Calculated properties

| formula | case | theory | remark | distance from La to its nearest atom [Å] |
|---|---|---|---|---|
| lanthanum interstitial in amorphous MgAl<sub>2</sub>O<sub>4</sub> | q = +1, ensemble mean over amorphous models, lowest-energy site in each | DFT (r2SCAN) | this method missed its lab check; a learned potential made the glass; charge or spin leaves the guest in some cells | 2.33 |